Relaxed structures from a DFT study of these cases:
- a 2-atom Ru cluster on α-cristobalite SiO2(101) with 2.4 OSiMe3 and 2.4 OH per nm²
- a single Ru adatom on α-cristobalite SiO2(101) with 2.4 OSiMe3 and 2.4 OH per nm²
- a 3-atom Ru cluster on α-cristobalite SiO2(101) with 2.4 OSiMe3 and 2.4 OH per nm²
- a 4-atom Ru cluster on α-cristobalite SiO2(101) with 2.4 OSiMe3 and 2.4 OH per nm²
- a 5-atom Ru cluster on α-cristobalite SiO2(101) with 2.4 OSiMe3 and 2.4 OH per nm²
- a 6-atom Ru cluster on α-cristobalite SiO2(101) with 2.4 OSiMe3 and 2.4 OH per nm²

They can include metastable forms and reference structures, such as a clean host or a free molecule. Learned potentials proposed many of the starting structures, and made any amorphous part.

A slab (C12H48O64Ru6Si36, net moment 4 μB), relaxed in r2SCAN+rVV10 with the first 40 atoms held:
166
Lattice="12.8567 0 0 -2.0524 12.6918 0 0 0 30.6" pbc="T T F"
H 7.08 2.814 2
H 3.353 5.987 2
H -0.375 9.16 2
H 8.755 12.333 2
H 1.73 0.184 2.474
H 10.859 3.357 2.474
H 7.132 6.53 2.474
H 3.405 9.703 2.474
O 5.86 1.102 3.332
O 2.133 4.275 3.332
O 11.262 7.448 3.332
O 7.535 10.621 3.332
Si 6.589 2.542 3.355
Si 2.862 5.715 3.355
Si -0.866 8.888 3.355
Si 8.264 12.061 3.355
Si 2.254 0.294 3.843
O 9.266 0.518 3.774
Si 11.383 3.467 3.843
O 5.539 3.691 3.774
Si 7.656 6.64 3.843
O 1.812 6.864 3.774
Si 3.929 9.813 3.843
O 10.942 10.037 3.774
O 0 2.816 3.898
O 9.129 5.989 3.898
O 5.402 9.162 3.898
O 1.675 12.335 3.898
Si 5.232 0.017 4.345
O 2.383 1.84 4.29
Si 1.505 3.19 4.345
O 11.512 5.013 4.29
Si 10.634 6.363 4.345
O 7.785 8.186 4.29
Si 6.907 9.536 4.345
O 4.058 11.358 4.29
O 7.806 2.577 4.414
O 4.078 5.75 4.414
O 0.351 8.923 4.414
O 9.48 12.096 4.414
Si 9.101 1.72 4.838
Si 5.378 4.893 4.844
Si 1.649 8.067 4.839
O 10.409 2.67 4.867
O 6.679 5.851 4.865
O 2.955 9.018 4.867
Si 10.782 11.23 4.862
O -0.777 12.194 4.867
O 5.226 0.678 5.815
O 1.601 3.814 5.83
O 10.615 7.015 5.833
O 6.914 10.176 5.833
O 8.875 1.106 6.31
O 5.2 4.288 6.325
O 1.422 7.485 6.324
O 10.664 10.605 6.359
O 0.382 1.994 7.243
Si 4.788 0.289 7.314
Si 1.11 3.435 7.316
O 9.506 5.179 7.296
O 5.82 8.317 7.301
Si 6.468 9.796 7.337
O 2.118 11.479 7.271
Si 10.209 6.633 7.354
O 11.061 0.564 7.689
O 3.622 6.912 7.671
Si 9.578 1.195 7.758
O 7.352 3.756 7.811
Si 5.854 4.355 7.8
O 0.013 4.51 7.784
Si 2.136 7.53 7.77
O 3.69 1.311 7.893
Si -1.575 10.747 7.855
O 5.375 10.841 7.912
O 9.173 7.7 8.002
O -0.073 10.155 7.971
Si 12.53 0.942 8.232
O 9.73 2.728 8.242
O 6.091 0.37 8.252
Si 8.858 4.089 8.303
O 5.953 5.889 8.323
O 11.527 6.65 8.274
Si 5.086 7.249 8.272
O 2.28 9.057 8.309
O 7.753 9.875 8.306
Si 1.467 10.451 8.334
O -1.494 12.299 8.266
O 2.323 3.461 8.374
O 8.68 0.341 8.784
O 4.93 3.488 8.78
Si -0.095 5.755 8.806
O 1.246 6.667 8.791
Si 5.259 12.176 8.826
Si 3.59 2.587 8.894
Si 8.962 9.013 8.929
O 10.332 9.91 8.881
O 12.47 1.53 9.765
O 8.954 4.593 9.835
O 5.017 7.788 9.798
O 1.634 11.122 9.836
H 12.202 2.441 9.939
H 4.551 8.607 9.987
H 2.534 11.317 10.139
H 8.288 5.191 10.188
O -0.301 5.181 10.291
H -0.719 8.137 10.33
O 3.412 2.131 10.414
O 4.911 11.802 10.352
H 7.522 2.179 10.497
O 8.658 8.688 10.47
H 10.561 7.379 10.665
H 6.845 6.225 10.812
H 3.59 5.196 10.925
H 5.835 1.914 10.958
C 11.532 7.629 11.086
H 6.041 9.869 11.121
Ru 10.911 10.42 11.242
C 6.868 1.809 11.291
H 0.846 3.551 11.37
Ru 0.091 11.534 11.448
Ru 0.133 0.125 11.532
H 5.095 4.441 11.458
H 7.63 11.913 11.528
Si 7.316 0.051 11.723
C 4.041 4.579 11.707
Si -0.488 6.098 11.692
H 1.807 6.979 11.657
H 9.609 0.947 11.814
C 7.344 6.475 11.753
Si 7.807 8.275 11.849
Si 3.195 2.922 11.877
H 8.207 5.831 11.935
H 11.417 8.332 11.937
C 6.312 9.353 12.04
C 7.092 12.686 12.083
H 7.019 2.464 12.155
C 1.38 3.076 12.191
H 10.344 4.866 12.319
H 0.977 2.059 12.37
C 1.138 6.598 12.433
H 5.453 8.762 12.368
H 6.621 6.255 12.542
H 3.987 5.146 12.64
C 11.275 5.123 12.831
H 6.508 10.114 12.796
H 3.132 12.023 12.769
H 1.655 5.806 12.972
H 1.186 3.636 13.108
H 0.947 7.424 13.126
C 4.19 12.028 13.057
H 7.313 12.518 13.14
H 5.002 1.839 13.239
H 11.74 4.19 13.156
H 3.457 0.947 13.296
C 3.919 1.943 13.271
H 4.47 10.998 13.282
H 9.801 8.012 13.389
C 8.818 8.499 13.4
Ru 10.813 10.155 13.47
H 8.876 9.6 13.64
H 11.031 5.702 13.725
Ru 0.021 11.288 13.665
Ru 10.825 12.538 13.738
H 4.269 12.603 13.983
H 3.652 2.435 14.211
H 8.262 8.069 14.241

A slab (C12H48O64Ru6Si36, net moment 4 μB), relaxed in r2SCAN+rVV10 with the first 40 atoms held:
166
Lattice="12.8567 0 0 -2.0524 12.6918 0 0 0 30.6" pbc="T T F"
H 7.08 2.814 2
H 3.353 5.987 2
H -0.375 9.16 2
H 8.755 12.333 2
H 1.73 0.184 2.474
H 10.859 3.357 2.474
H 7.132 6.53 2.474
H 3.405 9.703 2.474
O 5.86 1.102 3.332
O 2.133 4.275 3.332
O 11.262 7.448 3.332
O 7.535 10.621 3.332
Si 6.589 2.542 3.355
Si 2.862 5.715 3.355
Si -0.866 8.888 3.355
Si 8.264 12.061 3.355
Si 2.254 0.294 3.843
O 9.266 0.518 3.774
Si 11.383 3.467 3.843
O 5.539 3.691 3.774
Si 7.656 6.64 3.843
O 1.812 6.864 3.774
Si 3.929 9.813 3.843
O 10.942 10.037 3.774
O 0 2.816 3.898
O 9.129 5.989 3.898
O 5.402 9.162 3.898
O 1.675 12.335 3.898
Si 5.232 0.017 4.345
O 2.383 1.84 4.29
Si 1.505 3.19 4.345
O 11.512 5.013 4.29
Si 10.634 6.363 4.345
O 7.785 8.186 4.29
Si 6.907 9.536 4.345
O 4.058 11.358 4.29
O 7.806 2.577 4.414
O 4.078 5.75 4.414
O 0.351 8.923 4.414
O 9.48 12.096 4.414
Si 9.106 1.722 4.837
Si 5.377 4.893 4.846
Si 1.648 8.069 4.838
O 10.411 2.672 4.866
O 6.681 5.847 4.865
O 2.956 9.016 4.865
Si 10.778 11.23 4.852
O -0.78 12.195 4.867
O 5.25 0.623 5.844
O 1.521 3.821 5.84
O 10.686 7.017 5.819
O 6.932 10.164 5.842
O 8.912 1.123 6.319
O 5.192 4.299 6.335
O 1.421 7.478 6.317
O 10.592 10.591 6.324
O 9.558 5.128 7.201
Si 4.778 0.26 7.349
O 0.42 1.994 7.336
Si 10.201 6.609 7.3
O 5.755 8.321 7.251
Si 6.451 9.776 7.336
O 2.019 11.501 7.326
Si 1.092 3.468 7.354
O 3.587 6.906 7.703
O 11.08 0.599 7.765
Si 9.587 1.214 7.779
O 7.36 3.793 7.789
Si 5.86 4.385 7.805
Si 2.117 7.571 7.767
O 9.077 7.643 7.816
O -0.136 10.037 7.85
Si -1.634 10.639 7.816
O 3.717 1.364 7.86
O -0.001 4.513 7.922
O 5.378 10.846 7.901
O 6.056 0.317 8.335
Si 12.583 0.878 8.262
O 9.706 2.737 8.301
O 2.363 3.533 8.341
Si 8.872 4.119 8.266
O 5.941 5.918 8.327
O 11.45 6.675 8.317
Si 5.057 7.269 8.264
O 2.267 9.094 8.289
O -1.506 12.195 8.256
O 7.689 9.788 8.369
Si 1.354 10.438 8.357
O 8.672 0.354 8.778
O 4.957 3.516 8.814
O 1.201 6.736 8.789
O 10.275 9.786 8.8
Si 5.272 12.153 8.85
Si 3.605 2.628 8.858
Si -0.137 5.834 8.854
Si 8.935 8.881 8.857
O -0.212 1.359 9.84
O 8.964 4.722 9.766
O 5.008 7.846 9.779
H 4.556 8.682 9.934
O 1.401 11.004 9.867
H 8.498 5.54 9.96
H 12.441 2.263 10.104
O 8.673 8.277 10.319
H 0.604 11.356 10.315
O 3.348 2.148 10.366
O -0.339 5.436 10.398
O 5.101 11.748 10.399
H 7.395 2.164 10.634
H -0.051 8.635 10.793
H 11.078 8.199 10.88
H 5.738 1.709 11.028
H 6.618 6.003 10.961
H 6.33 9.867 11.138
H 3.94 5.109 11.228
H 9.655 0.716 11.426
C 6.763 1.701 11.398
H 1.012 3.911 11.37
C -0.815 8.111 11.377
H 2.145 6.921 11.512
Ru -1.819 12.591 11.494
H 5.29 4.092 11.725
Si 7.868 8.01 11.749
C 7.235 6.264 11.824
Si -0.243 6.38 11.772
Si 5.287 12.666 11.775
Si 3.171 2.834 11.867
C 4.253 4.346 11.946
H 8.015 5.512 11.957
C 6.488 9.226 12.004
C 1.393 3.251 12.15
C 9.164 0.138 12.216
H 0.799 2.326 12.182
H 5.546 8.719 12.222
H 6.817 2.335 12.288
H 7.557 11.803 12.302
C 1.508 6.636 12.354
H -0.907 8.554 12.402
Ru -0.799 10.596 12.394
H 10.504 5.458 12.637
H 3.762 0.531 12.717
H 6.58 6.201 12.697
H 9.334 9.401 12.78
H 3.307 11.623 12.806
H 4.221 4.801 12.94
H 1.962 5.783 12.851
H 6.737 9.864 12.855
C 11.526 5.534 13.016
Ru 9.394 12.419 12.997
C 3.727 1.567 13.136
H 1.257 3.74 13.117
H 1.507 7.476 13.056
H 9.951 7.692 13.146
C 9.081 8.341 13.119
C 4.329 11.839 13.129
H 9.227 0.69 13.169
H 11.877 4.517 13.206
Ru 1.824 0.02 13.299
H 4.786 10.893 13.417
H 4.75 1.715 13.493
Ru 10.397 10.429 13.914
H 11.501 6.065 13.971
H 4.275 12.467 14.021
H 3.104 1.61 14.055
H 8.572 8.337 14.084
Ru -1.91 12.548 14.765

A slab (C12H48O64Ru6Si36, net moment 4 μB), relaxed in PBEsol with the first 40 atoms held:
166
Lattice="12.8567 0 0 -2.0524 12.6918 0 0 0 30.6" pbc="T T F"
H 7.08 2.814 2
H 3.353 5.987 2
H -0.375 9.16 2
H 8.755 12.333 2
H 1.73 0.184 2.474
H 10.859 3.357 2.474
H 7.132 6.53 2.474
H 3.405 9.703 2.474
O 5.86 1.102 3.332
O 2.133 4.275 3.332
O 11.262 7.448 3.332
O 7.535 10.621 3.332
Si 6.589 2.542 3.355
Si 2.862 5.715 3.355
Si -0.866 8.888 3.355
Si 8.264 12.061 3.355
Si 2.254 0.294 3.843
O 9.266 0.518 3.774
Si 11.383 3.467 3.843
O 5.539 3.691 3.774
Si 7.656 6.64 3.843
O 1.812 6.864 3.774
Si 3.929 9.813 3.843
O 10.942 10.037 3.774
O 0 2.816 3.898
O 9.129 5.989 3.898
O 5.402 9.162 3.898
O 1.675 12.335 3.898
Si 5.232 0.017 4.345
O 2.383 1.84 4.29
Si 1.505 3.19 4.345
O 11.512 5.013 4.29
Si 10.634 6.363 4.345
O 7.785 8.186 4.29
Si 6.907 9.536 4.345
O 4.058 11.358 4.29
O 7.806 2.577 4.414
O 4.078 5.75 4.414
O 0.351 8.923 4.414
O 9.48 12.096 4.414
Si 9.104 1.718 4.852
O 10.414 2.672 4.883
Si 5.379 4.892 4.855
O 6.685 5.851 4.882
Si 1.652 8.067 4.851
O 2.962 9.02 4.883
Si 10.785 11.229 4.873
O -0.771 12.196 4.884
O 5.227 0.668 5.832
O 1.595 3.812 5.842
O 10.622 7.002 5.847
O 6.923 10.173 5.844
O 8.876 1.103 6.332
O 5.18 4.295 6.345
O 1.421 7.493 6.346
O 10.66 10.605 6.38
Si 4.774 0.313 7.344
O 0.34 2.027 7.285
Si 1.092 3.463 7.34
O 5.798 8.341 7.335
O 2.082 11.507 7.327
O 9.474 5.201 7.352
Si 10.197 6.649 7.376
Si 6.461 9.819 7.357
O 3.615 6.915 7.715
O 11.045 0.557 7.76
Si 9.563 1.212 7.797
O 7.332 3.744 7.824
Si 5.84 4.374 7.825
O 0.001 4.561 7.796
Si 2.131 7.555 7.802
O 3.681 1.361 7.905
Si -1.583 10.761 7.885
O 5.364 10.882 7.908
O 9.155 7.745 7.979
O -0.088 10.145 8.024
O 6.065 0.398 8.311
Si 12.519 0.958 8.286
O 9.732 2.75 8.27
O 5.969 5.911 8.348
O 11.5 6.687 8.33
Si 5.081 7.266 8.318
O 2.29 9.084 8.346
O -1.481 12.321 8.284
O 2.297 3.494 8.417
Si 8.828 4.096 8.352
O 7.73 9.908 8.359
Si 1.45 10.469 8.397
O 8.655 0.38 8.843
O 4.911 3.538 8.839
Si -0.109 5.787 8.85
O 1.232 6.711 8.84
Si 3.573 2.62 8.938
O 10.314 9.94 8.931
Si 5.241 12.192 8.868
Si 8.944 9.023 8.959
O 12.494 1.521 9.837
O 8.893 4.552 9.905
O 5.022 7.782 9.86
O 1.617 11.116 9.92
H 12.301 2.458 10.032
H 4.614 8.643 10.051
H 2.532 11.352 10.188
O -0.303 5.196 10.34
H 8.23 5.171 10.261
H -0.6 8.172 10.344
O 4.895 11.76 10.39
O 3.393 2.146 10.459
O 8.659 8.639 10.496
H 7.511 2.171 10.722
H 10.627 7.521 10.739
H 6.822 6.206 10.888
H 5.786 1.848 11.063
C -1.223 7.715 11.131
H 3.738 5.17 11.206
H 6.056 9.846 11.236
Ru 10.876 10.43 11.235
Ru 0.173 0.122 11.536
C 6.809 1.737 11.453
H 0.863 3.616 11.459
Ru 0.093 11.457 11.543
Si -0.451 6.147 11.742
H 1.871 6.99 11.708
H 7.621 11.845 11.67
H 5.183 4.281 11.756
C 7.372 6.431 11.819
Si 5.226 12.66 11.813
H 9.566 0.894 11.928
Si 7.846 8.231 11.913
Si 3.183 2.846 11.982
C 4.116 4.466 11.963
H 8.246 5.776 11.96
H -1.261 8.452 11.982
C 6.349 9.307 12.148
C 7.049 12.623 12.199
C 1.366 3.077 12.275
H 0.899 2.068 12.43
H 6.894 2.338 12.373
H 10.363 4.924 12.393
C 1.202 6.572 12.477
H 5.495 8.698 12.486
H 6.674 6.2 12.641
H 3.09 11.836 12.845
H 4.042 4.96 12.945
C 11.302 5.201 12.9
H 6.566 10.064 12.916
H 1.707 5.722 12.954
C 4.162 11.865 13.116
H 1.193 3.626 13.216
H 1.041 7.359 13.235
H 3.259 0.777 13.305
H 4.902 1.532 13.265
C 3.826 1.737 13.318
H 11.78 4.273 13.251
H 4.484 10.83 13.307
H 7.246 12.47 13.274
H 9.943 8.047 13.365
C 8.908 8.456 13.437
Ru 10.646 10.167 13.441
H 8.842 9.572 13.737
Ru -0.092 11.22 13.74
Ru 10.766 12.532 13.717
H 11.057 5.81 13.786
H 4.238 12.419 14.066
H 3.614 2.216 14.29
H 8.434 7.93 14.285

A slab (C12H48O64Ru6Si36, net moment 4 μB), relaxed in rev-vdW-DF2 with the first 40 atoms held:
166
Lattice="12.8567 0 0 -2.0524 12.6918 0 0 0 30.6" pbc="T T F"
H 7.08 2.814 2
H 3.353 5.987 2
H -0.375 9.16 2
H 8.755 12.333 2
H 1.73 0.184 2.474
H 10.859 3.357 2.474
H 7.132 6.53 2.474
H 3.405 9.703 2.474
O 5.86 1.102 3.332
O 2.133 4.275 3.332
O 11.262 7.448 3.332
O 7.535 10.621 3.332
Si 6.589 2.542 3.355
Si 2.862 5.715 3.355
Si -0.866 8.888 3.355
Si 8.264 12.061 3.355
Si 2.254 0.294 3.843
O 9.266 0.518 3.774
Si 11.383 3.467 3.843
O 5.539 3.691 3.774
Si 7.656 6.64 3.843
O 1.812 6.864 3.774
Si 3.929 9.813 3.843
O 10.942 10.037 3.774
O 0 2.816 3.898
O 9.129 5.989 3.898
O 5.402 9.162 3.898
O 1.675 12.335 3.898
Si 5.232 0.017 4.345
O 2.383 1.84 4.29
Si 1.505 3.19 4.345
O 11.512 5.013 4.29
Si 10.634 6.363 4.345
O 7.785 8.186 4.29
Si 6.907 9.536 4.345
O 4.058 11.358 4.29
O 7.806 2.577 4.414
O 4.078 5.75 4.414
O 0.351 8.923 4.414
O 9.48 12.096 4.414
Si 9.103 1.715 4.857
O 10.416 2.672 4.893
Si 5.379 4.889 4.861
O 6.687 5.852 4.892
Si 1.649 8.063 4.857
O 2.963 9.018 4.894
Si 10.784 11.226 4.881
O -0.769 12.195 4.894
O 5.219 0.68 5.829
O 1.602 3.821 5.842
O 10.617 7.023 5.845
O 6.916 10.188 5.841
O 8.874 1.084 6.333
O 5.19 4.269 6.346
O 1.403 7.471 6.347
O 10.658 10.59 6.388
Si 4.764 0.296 7.336
O 0.374 1.987 7.256
Si 1.097 3.442 7.336
O 9.502 5.175 7.315
O 5.807 8.311 7.301
Si 6.445 9.804 7.348
O 2.09 11.476 7.3
Si 10.198 6.644 7.374
O 11.069 0.516 7.74
O 3.62 6.864 7.68
Si 9.584 1.173 7.792
O 7.361 3.713 7.833
Si 5.862 4.339 7.825
O -0.021 4.517 7.798
Si 2.135 7.51 7.796
O 3.653 1.321 7.913
Si -1.578 10.73 7.897
O 5.329 10.848 7.91
O 9.138 7.711 8.014
O -0.079 10.102 8.028
O 6.065 0.396 8.295
Si 12.544 0.931 8.275
O 9.767 2.716 8.266
Si 8.87 4.073 8.332
O 5.988 5.883 8.346
O 11.51 6.679 8.323
Si 5.087 7.233 8.288
O 2.311 9.043 8.342
O 7.719 9.903 8.347
O -1.455 12.291 8.31
O 2.302 3.486 8.421
Si 1.468 10.433 8.382
O 8.669 0.334 8.833
O 4.93 3.489 8.828
Si -0.116 5.753 8.849
O 1.243 6.66 8.842
Si 3.573 2.594 8.938
O 10.303 9.921 8.943
Si 5.231 12.174 8.86
Si 8.922 9.014 8.972
O 12.506 1.538 9.815
O 5.004 7.775 9.825
O 8.97 4.564 9.879
O 1.647 11.096 9.899
H 12.203 2.451 9.978
H 4.481 8.573 10.007
H 8.29 5.154 10.246
H 2.565 11.304 10.183
O -0.323 5.161 10.339
H -0.794 8.128 10.416
O 4.872 11.774 10.39
O 3.407 2.135 10.47
O 8.59 8.666 10.513
H 7.624 2.169 10.636
H 10.487 7.347 10.76
H 6.85 6.14 10.884
H 5.895 1.938 11.01
H 3.587 5.231 10.964
C 11.467 7.601 11.178
H 5.952 9.82 11.263
Ru 10.846 10.493 11.293
C 6.915 1.793 11.39
H 0.838 3.555 11.439
H 5.106 4.476 11.501
Ru 0.199 0.179 11.634
Ru 0.119 11.476 11.554
H 7.585 11.757 11.612
H 1.781 6.981 11.719
Si 7.299 0.004 11.792
C 4.045 4.614 11.753
Si -0.523 6.073 11.763
C 7.364 6.399 11.824
H 9.644 0.805 11.883
Si 3.207 2.946 11.943
Si 7.768 8.223 11.918
H 8.26 5.782 11.988
H 11.351 8.308 12.031
C 6.223 9.239 12.152
C 7.077 12.563 12.162
H 7.045 2.419 12.288
C 1.386 3.1 12.272
H 10.345 4.743 12.378
H 5.376 8.584 12.409
H 0.979 2.083 12.492
C 1.104 6.609 12.504
H 6.66 6.153 12.634
H 3.99 5.185 12.694
H 3.074 12.006 12.817
C 11.258 5.061 12.904
H 6.373 9.945 12.98
H 1.626 5.831 13.073
C 4.137 11.985 13.113
H 1.204 3.688 13.183
H 0.897 7.457 13.181
H 7.285 12.396 13.23
H 5.027 1.865 13.315
H 11.763 4.156 13.271
H 4.394 10.94 13.334
H 3.453 1.007 13.449
C 3.941 1.995 13.363
H 9.799 8.026 13.46
C 8.788 8.475 13.473
Ru 10.688 10.2 13.516
H 8.785 9.585 13.728
H 10.964 5.659 13.781
Ru -0.001 11.194 13.764
Ru -1.982 12.569 13.842
H 4.223 12.556 14.051
H 3.707 2.55 14.287
H 8.25 8.004 14.315
